r2SCAN meta-GGA gives stage-1 LiC6 a ρ of 2.22 g/cm³, a decomposition energy (negative if stable) of 2 meV atom⁻¹, a cohesive energy Ec of 6.78 eV/atom and a density of states at the Fermi level of 0.16 per eV per atom.